Computed values

transition-state theory on r2SCAN+rVV10 with PBEsol's prefactor gives a single Co adatom at a B step (with a triangular microfacet) of Ti(0001) (remark: this method missed its lab check on barriers; the program warned about an electronic state) an intralayer hop rate per path on the terrace, 25 °C of 7.8e+09 s⁻¹, an intralayer hop rate per path on the terrace, 100 °C of 2.6e+10 s⁻¹ and an intralayer hop rate per path on the terrace, 250 °C of 1e+11 s⁻¹.
r2SCAN gives a Ga atom (bonded to 4 O; 3.96 Å from the defect) at an O vacancy (charge 0; the missing O was bonded to 2 Ga and 1 Zn; nearest metals Ga at 1.4 Å, Ga at 1.6 Å, Zn at 2.3 Å, Ga at 2.8 Å and Ga at 3.2 Å) in gallium zinc oxide (amorphous, 5 Ga per 1 Zn) (remark: such values missed their lab check; a learned potential made the glass) a ⁷¹Ga C_Q of -23.5 MHz and an asymmetry parameter η of the electric field gradient tensor of 0.31.
LAK on r2SCAN geometries gives an In atom (bonded to 6 O at 2.13 to 2.25 Å) in a-InGaZnO (In:Ga:Zn = 2:1:3) (defect-free, quenched sample 3) (remark: such values missed their lab check, which had only other elements; a learned potential made the glass) a C_Q (e²qQ/h) of ¹¹⁵In of 151 MHz.
r2SCAN+rVV10 predicts that a top Zr atom (originally bonded to 6 F; already out on the surface, 6.4 Å from its lattice site) carrying 3 C2H5 (the surface has 3 F fewer) on m-ZrO2(-111) fluorinated to 18.0 F per nm² (in a rebuilt form of the surface, 1.33 nm² cell) (remark: the surface has many rebuilt forms, and lower ones may exist; the surface is metastable, as it has a lower form) has a Zr Bader charge of 2.33 e, a total Bader charge of the ligands of -1.47 e, an outward displacement of the Zr atom of 0.04 Å, a smallest bond length linking the zirconium atom to the surface of 2.23 Å and a remaining back-bond count of the Zr atom to the surface of 3.
rev-vdW-DF2 gives an ordered monolayer of the thiol C7H8S (R-SH → RS* + ½ H2, R = benzyl) on unfunctionalized TiN(100) (3.74 molecules per nm², 1 per cell) (remark: not checked against measurements) a ΔE_rxn per molecule (vs uncoated surface + gas, negative if favourable) of -1.56 eV, an energy change per unit area on reaction of the gas with the uncoated surface (negative if energy is released) of -5.8 eV/nm² and a substrate work function before coating of 3.20 eV.
r2SCAN-D4//ωB97X-D3(BJ) gives the gas-phase dissociative ionization e⁻ + LaCp2(SH) → LaCp(SH)⁺ + Cp + 2 e⁻ (remark: not checked against measurements) an Eth (thermochemical, 0 K) of 9.24 eV.
RPBE gives SiC (space group F-43m, no. 216) (in shear on (110) along [001], other stresses relaxed) (remark: not checked against measurements) a shear strain (engineering) at peak stress of 26.2 %.
harmonic transition-state theory on RPBE//rev-vdW-DF2 predicts that the reaction Ni(CH2CHCH2)(Cp)* → Ni(cyclo[CCHCHCHCH])(CH2CHCH2)* + H* on Ni/Si-terminated NiSi(111) precovered with 2.6 Si per nm² (1.16 nm² cell) (remark: may be too fast, as any rise to the separated fragments isn't counted) has a log10 of the rate constant of the forward reaction in s⁻¹ at 200 °C of -1.8, a log10 of the rate constant of the forward reaction in s⁻¹ at 300 °C of 0.8, a log10 of the rate constant of the forward reaction in s⁻¹ at 400 °C of 2.6 and a base-10 logarithm of the reactive sticking coefficient at 300 °C of -13.5.
ωB97M-V//r2SCAN+rVV10 gives the etch reaction MgF2(s) + NH3(g) → MgF(NH2)(g) + HF(g) of solid MgF2 (space group P42/mnm) (remark: only r2SCAN+rVV10 has a lab check's verdict) a net reaction energy per atom removed of 5.45 eV.
ωB97M-V//r2SCAN+rVV10 predicts that the reaction Y(hfac)2* + F* + Hhfac(g) → Y(hfac)3* + HF(g) at the added Y atom (originally bonded to 6 F) on YF3(010) + 1 YF3 unit (1.66 nm² cell) (remark: not checked against measurements) has a reaction energy ΔE for taking up the ligand of -0.41 eV.
HSE06 predicts that V_O + S near the interface of a-Al2O3 on a-SiO2 (0.6 Å into the amorphous Al2O3 from interface 1) (remark: one site in one model; its depth differs with its charge) has a net magnetic moment (spin only) in charge state +3 of 1 Bohr magnetons, a d(S–O), shortest bond of the S atom, q = +3 of 1.603 Å, an IAO atomic charge of S for the defect in charge state +3 of 0.60 e and a maximum Hirshfeld spin moment on a single atom (S), charge state +3 of 0.68 Bohr magnetons.
PBE0-D3(BJ)//ωB97X-D3(BJ) gives the encounter complex in the gas-phase protolytic reaction of Mo(CH3O)2Cl3 with CH3OH yielding Mo(CH3O)3Cl2 and HCl (doublet) (remark: not checked against measurements) a relative enthalpy at 298 K (vs. separated reactants) of -79.9 kJ mol⁻¹.
r2SCAN ΔSCF on HSE06 geometries predicts that a Si atom (bonded to 3 Si at 2.30 to 2.33 Å; 2.6 Å from the defect's centre; 4.6 Å into the Si0.75Ge0.25 from the Si0.75Ge0.25/SiO2 interface at the channel's upper face) at C on Si's site with added H (charge -1; 3.0 Å into the Si0.75Ge0.25 from the Si0.75Ge0.25/SiO2 interface at the channel's upper face) in a stack of HfO2/SiO2 gate stack on Si0.75Ge0.25(001) biaxially strained to Si (remark: atoms' shifts narrowly missed their lab check; one small model of the interface; the alloy is an ordered stand-in; the frozen core made Si's shifts 12% too large in test molecules) has a Si 2p core-level shift (CLS) from the mean binding energy inside the Si0.75Ge0.25 in the absence of the defect of -1.40 eV.
HSE06 predicts that interstitial O in BiSbTe3 (space group P2/m) (an ordered alloy) has a nearest-neighbour O–Te distance, charge state 0 of 1.93 Å and a nearest-neighbour O–Sb distance, charge state -2 of 2.04 Å.
r2SCAN ΔSCF on r2SCAN+rVV10 geometries predicts that an F atom (in C4F3; bonded to C; one of 3 alike) of reacted hexafluorobutadiene (split into 3 × F (on W) and C4F3 (on W)) on bare W(110) (coverage 0.88 per nm²) (remark: not checked against measurements; other products may be lower) has a ΔEB(F 1s) + Φ(adsorbate-free surface), relative to the average over 6 F bonded to C in gaseous C4F6 of -3.92 eV, an initial-state part of the F 1s shift (relative to F bonded to C in gaseous C4F6, a mean over 6 such atoms, after adding the adsorbate-free surface's work function) of -0.90 eV and a final-state (screening) part of the F 1s shift (relative to F bonded to C in gaseous C4F6, a mean over 6 such atoms, after adding the adsorbate-free surface's work function) of -3.02 eV.
HSE06 gives freestanding monolayer h-BN with Hf substituted at the B site (remark: such sites, shapes and spins missed their lab check) a net spin polarization N_↑ − N_↓ in the +1 charge state of 0.0 Bohr magnetons, a nearest-neighbour Hf–N distance in charge state +1 of 1.93 Å, a Bader net charge on hafnium in charge state +1 of 2.30 e, a net spin polarization N_↑ − N_↓ in the 0 charge state of 1 Bohr magnetons, a nearest-neighbour Hf–N distance in charge state 0 of 1.97 Å and a Bader net charge on hafnium in charge state 0 of 1.74 e.
rev-vdW-DF2//r2SCAN+rVV10 gives NH2 adsorbed on β-Si3N4(0001) carrying 6.0 Cl atoms and 6.0 NH groups per square nanometre (coverage 0.67 per nm², reacted: its N on 1 Si, Cl came loose from the slab, and in the surface 1 Si-Cl bond opened) (remark: not checked against measurements; other products may be lower) a reactive adsorption energy E_ads vs. gas-phase adsorbate (more negative = stronger binding) of -1.06 eV.
HSE06 ΔSCF on r2SCAN geometries gives Cl on O's site next to Mg on Zr's site in monoclinic ZrO2 (space group P21/c) (charge +3, on the O site with 3 Zr at 2.05 to 2.16 Å, atom: O with 1 Cl at 1.65 Å, 1 Mg at 2.18 Å and 2 Zr at 2.28 to 2.72 Å, 1.7 Å from the defect) (remark: such values missed their lab check; less sure, as charge may have moved towards the hole) an O 1s BE shift referenced to the same crystallographic site in the pristine host of 3.29 eV and a ΔEB(O 1s) relative to the perfect-crystal O site average of 3.04 eV.
rev-vdW-DF2 gives Si/Ti-terminated Ti5Si3(0001) with adsorbed SiI2N(CH3)2 (remark: this method missed its lab check; the program warned about an electronic state; some starts fell apart, so it may be short-lived) a formation energy relative to CH4(g), NH3(g), SiH4(g), HI(g) and H2(g) of -3.62 eV.
harmonic transition-state theory on optB88-vdW//rev-vdW-DF2 predicts that the reaction Ru(cod)(CO)3* → Ru(CO)3* + cod* on Ru(0001) precovered with 7.5 O per nm² (1.59 nm² cell, cod: 1,5-cyclooctadiene) (remark: the same calculation in rev-vdW-DF2 missed its lab check on clean surfaces' barriers; the barrier may be far too high, as the path may not begin at the reactant's lowest pose; only an estimate, as no saddle converged; may be too fast, as any rise to the separated fragments isn't counted) has a log10 of the reactive sticking coefficient at 300 °C, neglecting site blocking by the layer of 0.0.
ωB97M-V/C-PCM//B3LYP-D4 gives the cleavage of the Y–O bond by aqueous F⁻ in the Y(OH)2(H2O)-OY(OH)2(H2O) cluster model of Y2O3 (3 further explicit waters, etchant at 1 mol/L, a path on which the metal first binds the new group) (remark: this method missed its lab check; rough, as its top isn't a saddle; the metal has fewer neighbors than in many solids, so may react far more easily than its film; the metal may hold too few waters; ωB97M-V's barriers on metals are below measured ones; forms with a further bridge, which can be much lower, were left out) a Gibbs energy of activation at 25 °C taken as the largest increase from the reactants or any preceding minimum of 30.6 kJ mol⁻¹ and a log10 of the per-bond transition state theory rate in s⁻¹ at 25 °C in 1 M etchant of 7.4.
PBEsol + non-self-consistent spin-orbit coupling on rescaled r2SCAN geometries predicts that a free-standing 1.29 nm thick (001) film of Pt2Si (space group I4/mmm) (9 atomic layers, both faces Si-terminated, 300 K, current along [110]) (remark: not checked against measurements) has a ballistic-limit G/W (chemical potential shift Δμ = -0.2 eV) of 7.33 G₀/nm, a ballistic-limit G/W (chemical potential shift Δμ = -0.1 eV) of 6.89 G₀/nm, a ballistic-limit G/W (chemical potential shift Δμ = +0.1 eV) of 6.55 G₀/nm and a ballistic-limit G/W (chemical potential shift Δμ = +0.2 eV) of 6.75 G₀/nm.
rev-vdW-DF2 gives the TS for inward diffusion of O at Si-terminated ZrSi2(021) (axes c < a < b, the most weakly bound atom of an adsorbed layer of 4.9 O atoms/nm² (3 per cell), with the others left on the surface, between its most stable site on the surface and that up to 2.58 Å deep) a smaller of the two oxygen normal-mode frequencies transverse to the reaction path with the host immobilized of 318 1/cm and a ν⊥(O) (higher of two modes perpendicular to the path, fixed host) of 519 1/cm.
LDA gives a bilayer of GaSe-type GaInSe2 (Se-In-Ga-Se from the bottom) on GaSe-type GaInSe2 (Se-Ga-In-Se from the bottom) in AbbA CbbC stacking (sites lettered from the bottom, anions in capitals) (remark: not checked against measurements) an energy relative to AbbA BaaB stacking of 2.65 meV per unit cell, an interlayer separation measured between the facing planes of atoms of 2.928 Å, a rigid-layer shear mode frequency of 13.6 1/cm and a layer-breathing phonon frequency with the layers treated as rigid of 23.2 1/cm.
HSE06 on r2SCAN geometries gives AlAs (space group F-43m, no. 216) (under a constant hydrostatic tension of 2 GPa, in shear on (111) along [11-2], other stresses relaxed, stress and strain counted from the hydrostatic state) (remark: not checked against measurements; a rough estimate, from a coarse k-mesh; another distortion may set in much earlier) an ideal shear strength (estimated at the r2SCAN peak strain) of 7.09 GPa.
rev-vdW-DF2 predicts that the band of the Ga-O stretch of O bonded to Ga and Si (one mode per cell) at the reacting site after the step O-SiH3* + H2O → O-SiH2(OH)* + H2 (earlier: SiH3(NiPr2) binds at O-H and loses NiPr2 as HNiPr2) on amorphous InGaZnO4 with a surface OH density of 6.9 nm⁻² (1.2 nm² cell) (remark: one small patch, and a learned potential made the glass; the product may have lower forms) has an average length of the stretching bonds of 1.809 Å.
HSE06 predicts that an adatom of F on free-standing monolayer WSe2 (2H) under 4% biaxial tension (remark: such values missed their lab check) has a (0/-) defect level above the top of the valence band of 0.83 eV, a (0/-) defect level below the bottom of the conduction band of 0.65 eV and a (0/-1) charge transition level relative to the vacuum level of -4.76 eV.
HSE06+rVV10 on r2SCAN+rVV10 geometries predicts that single Nb atom on free-standing monolayer 1H-WSe2 with one Se of the top layer substituted by O (remark: not checked against measurements; a trap on the path costs more to leave; from below, a trap on the path costs more to leave; the highest hop lies on one face, not in the crossing; assumes that the spin changes freely) has a ΔE‡ for downward passage through the sheet, relative to the landing site on the upper face of 1.20 eV and a penetration barrier from below, relative to the landing site of 0.66 eV.
HSE06 ΔSCF on r2SCAN+rVV10 geometries predicts that a C atom (in a molecule with no bond to the surface; bonded to 3 H and S) of intact adsorbed MeSO3H on a-HfO2 (6.7 OH/nm²) (coverage 0.84 per nm²) (remark: not checked against measurements; one small patch, and a learned potential made the glass; at best metastable, as a reacted form is lower) has a C 1s CLS (ref.: C bonded to 3 H and S in MeSO3H gas) of -1.80 eV.
r2SCAN+rVV10 gives a top Al atom (originally bonded to 5 F) carrying 1 dmae (the surface has 1 F fewer; dmae = 2-dimethylaminoethoxide) on five-coordinate site of α-AlF3(01-12) (1.92 nm² cell) an Al Bader charge of 2.63 e, a total Bader charge of the ligands of -0.78 e, an outward displacement of the Al atom of 0.45 Å, a smallest bond length linking the aluminum atom to the surface of 1.79 Å and a remaining back-bond count of the Al atom to the surface of 4.
PBEsol + harmonic transition-state theory on rescaled r2SCAN geometries and vibrations predicts that migration of the helium interstitial in Pt (space group Fm-3m, no. 225) (under 1 bar of He, as if the solution stayed dilute and no compound formed) (remark: not checked against measurements; run without spin, though r2SCAN would give the crystal moments; in at least one functional the barrier is too small to resolve; rough, as the barrier is comparable to kT) has a log₁₀ of the permeability Φ (atoms m⁻¹ s⁻¹) at 100 °C of -53.3, a log₁₀ of the permeability Φ (atoms m⁻¹ s⁻¹) at 400 °C of -22.2 and a log₁₀ of the permeability Φ (atoms m⁻¹ s⁻¹) at 800 °C of -7.8.
r2SCAN on r2SCAN+rVV10 geometries gives a surface Si atom (bonded to Si and Ge, and to 2 O of the adsorbate; 2.8 Å below the adsorbate-free surface's top heavy atom; one of 2 alike) beside reacted O3 (split into 3 × O (on Si)) on clean Si0.5Ge0.5(100)-p(2×2) with buckled dimers (coverage 0.82 per nm²) (remark: one random arrangement of the alloy; other products may be lower) a ground-state Bader charge of Si of 1.80 e and a Bader charge of Si with the core hole (hole charge included) of 1.15 e.